Calculated properties

Formula & Case & Theory & Remark & Result \\
\hline
neutral P atom interacting with a neutral K atom in vacuum & lowest electronic state found, spin-unrestricted & scalar-relativistic ωB97M-V & unlike r2SCAN's & net unpaired electron count at an internuclear distance of 0.15 Å 0.00; net unpaired electron count at an internuclear distance of 0.2 Å 0.00; net unpaired electron count at an internuclear distance of 0.7 Å 0.00 \\
neutral Rb atom interacting with a neutral Zr atom in vacuum & lowest electronic state found, spin-unrestricted & scalar-relativistic r²SCAN & - & net unpaired electron count at an internuclear distance of 1.3 Å 3; net unpaired electron count at an internuclear distance of 1.4 Å 3; net unpaired electron count at an internuclear distance of 1.6 Å 3; net unpaired electron count at an internuclear distance of 1.8 Å 3; net unpaired electron count at an internuclear distance of 2 Å 3; net unpaired electron count at an internuclear distance of 2.2 Å 3 \\
neutral Al atom interacting with a neutral La atom in vacuum & lowest electronic state found, spin-unrestricted & scalar-relativistic MP2 & unlike r2SCAN's & net unpaired electron count at an internuclear distance of 0.25 Å 4; net unpaired electron count at an internuclear distance of 1.2 Å 0.00; net unpaired electron count at an internuclear distance of 2.4 Å 0.00 \\
neutral Mn atom interacting with a neutral La atom in vacuum & lowest electronic state found, spin-unrestricted & scalar-relativistic PBE0 & unlike r2SCAN's & net unpaired electron count at an internuclear distance of 0.4 Å 2 \\
an isolated pair of neutral Zn and Hg atoms & lowest electronic state found, spin-unrestricted & scalar-relativistic r²SCAN & - & net unpaired electron count at an internuclear distance of 0.35 Å 2; net unpaired electron count at an internuclear distance of 0.4 Å 2; net unpaired electron count at an internuclear distance of 0.45 Å 2; net unpaired electron count at an internuclear distance of 0.5 Å 2; net unpaired electron count at an internuclear distance of 0.6 Å 2; net unpaired electron count at an internuclear distance of 0.7 Å 2 \\
neutral W atom interacting with a neutral Re atom in vacuum & lowest electronic state found, spin-unrestricted & scalar-relativistic ωB97M-V & unlike r2SCAN's & net unpaired electron count at an internuclear distance of 0.6 Å 3 \\
neutral H atom interacting with a neutral Y atom in vacuum & lowest electronic state found, spin-unrestricted & scalar-relativistic ωB97M-V & unlike r2SCAN's & net unpaired electron count at an internuclear distance of 0.25 Å 2; net unpaired electron count at an internuclear distance of 0.3 Å 2; net unpaired electron count at an internuclear distance of 0.45 Å 0.00; net unpaired electron count at an internuclear distance of 0.5 Å 0.00 \\
neutral Xe atom interacting with a neutral Re atom in vacuum & lowest electronic state found, spin-unrestricted & scalar-relativistic r²SCAN & - & net unpaired electron count at an internuclear distance of 1.5 Å 3; net unpaired electron count at an internuclear distance of 1.6 Å 3; net unpaired electron count at an internuclear distance of 1.8 Å 3; net unpaired electron count at an internuclear distance of 2 Å 3; net unpaired electron count at an internuclear distance of 2.2 Å 5; net unpaired electron count at an internuclear distance of 2.4 Å 5 \\
neutral V atom interacting with a neutral In atom in vacuum & lowest electronic state found, spin-unrestricted & scalar-relativistic Hartree-Fock & unlike r2SCAN's & net unpaired electron count at an internuclear distance of 0.9 Å 4; net unpaired electron count at an internuclear distance of 1 Å 4; net unpaired electron count at an internuclear distance of 1.3 Å 6; net unpaired electron count at an internuclear distance of 1.4 Å 6; net unpaired electron count at an internuclear distance of 1.5 Å 6; net unpaired electron count at an internuclear distance of 1.6 Å 6 \\
neutral B atom interacting with a neutral F atom in vacuum & lowest electronic state found, spin-unrestricted & scalar-relativistic LDA & unlike r2SCAN's & net unpaired electron count at an internuclear distance of 0.25 Å 0.00 \\
neutral Ga atom interacting with a neutral Os atom in vacuum & lowest electronic state found, spin-unrestricted & scalar-relativistic r²SCAN & - & net unpaired electron count at an internuclear distance of 1.4 Å 3; net unpaired electron count at an internuclear distance of 1.5 Å 3; net unpaired electron count at an internuclear distance of 1.6 Å 3; net unpaired electron count at an internuclear distance of 1.8 Å 3; net unpaired electron count at an internuclear distance of 2 Å 3; net unpaired electron count at an internuclear distance of 2.2 Å 3 \\
neutral N atom interacting with a neutral Rb atom in vacuum & lowest electronic state found, spin-unrestricted & scalar-relativistic r²SCAN & spin-contaminated, so the true ground state's may differ & net unpaired electron count at an internuclear distance of 0.3 Å 0.00; net unpaired electron count at an internuclear distance of 0.35 Å 0.00 \\
neutral Na atom interacting with a neutral Hf atom in vacuum & lowest electronic state found, spin-unrestricted & scalar-relativistic r²SCAN & - & net unpaired electron count at an internuclear distance of 1.2 Å 3; net unpaired electron count at an internuclear distance of 1.3 Å 3; net unpaired electron count at an internuclear distance of 1.4 Å 3; net unpaired electron count at an internuclear distance of 1.5 Å 3; net unpaired electron count at an internuclear distance of 1.6 Å 3; net unpaired electron count at an internuclear distance of 1.8 Å 3 \\
neutral B atom interacting with a neutral Rh atom in vacuum & lowest electronic state found, spin-unrestricted & scalar-relativistic r²SCAN & - & net unpaired electron count at an internuclear distance of 0.125 Å 2; net unpaired electron count at an internuclear distance of 0.15 Å 2; net unpaired electron count at an internuclear distance of 0.2 Å 2; net unpaired electron count at an internuclear distance of 0.25 Å 0.00; net unpaired electron count at an internuclear distance of 0.3 Å 0.00; net unpaired electron count at an internuclear distance of 0.35 Å 0.00 \\
neutral C atom interacting with a neutral Sn atom in vacuum & lowest electronic state found, spin-unrestricted & scalar-relativistic MP2 & unlike r2SCAN's & net unpaired electron count at an internuclear distance of 1.6 Å 0.00; net unpaired electron count at an internuclear distance of 1.8 Å 0.00 \\
neutral Ar atom interacting with a neutral Se atom in vacuum & lowest electronic state found, spin-unrestricted & scalar-relativistic r²SCAN & - & net unpaired electron count at an internuclear distance of 1.1 Å 0.00; net unpaired electron count at an internuclear distance of 1.2 Å 0.00; net unpaired electron count at an internuclear distance of 1.3 Å 0.00; net unpaired electron count at an internuclear distance of 1.4 Å 0.00; net unpaired electron count at an internuclear distance of 1.5 Å 0.00; net unpaired electron count at an internuclear distance of 1.6 Å 0.00 \\